First-principles data

A surface Hf atom (bonded to 6 O, and to N of the adsorbate; 1.7 Å below the adsorbate-free surface's top heavy atom) beside intact adsorbed NH on hydroxylated (-111) surface of monoclinic HfO2 with 2.3 terminal and 2.3 bridging OH groups per nm² (surface concentration Γ = 0.76 nm⁻²) was studied in r2SCAN on r2SCAN+rVV10 geometries, where its ground-state partial charge on Hf from Bader analysis equals 2.62 e and its Q_Bader of Hf (final state, incl. core-hole charge) equals 2.75 e. Within DFT (r2SCAN), an oxygen divacancy in zircon-type HfO4Si (charge +2, atom: Hf with 6 O at 2.09 to 2.15 Å, 2.4 Å from the defect) (remark: the vacancy's electrons may be shared out unevenly) is found to have a ground-state q_Bader(Hf) of 2.66 e and a shift in the QTAIM atomic charge of Hf from its value in the defect-free crystal of -0.08 e. an extra Hf atom in amorphous MoN (relaxed from the largest voids, mean over sites) was studied in DFT (r2SCAN) (remark: a learned potential made the glass), where its Bader effective charge of Hf at the easiest hop's saddle, positive for electron loss equals 2.10 e, its volume of the Bader basin of Hf at the easiest hop's saddle equals 11.7 Å3, its magnetic moment of Hf at the saddle point of the jump with the lowest migration barrier equals 0 Bohr magnetons and its nearest-neighbour distance of Hf at the saddle point of the lowest-barrier hop equals 2.08 Å.